Simulation summary

compound	case	method	remark	formation energy of a hydroxyl with two nearby trapped electrons at the most stable site in charge state -1 [eV]
interstitial hydrogen in low-density amorphous InGaZnO4 (4.75 g/cm³)	168-atom sample no. 3, Fermi level at the conduction band minimum, against ½H2	HSE	a learned potential made the glass; not checked against measurements	-0.27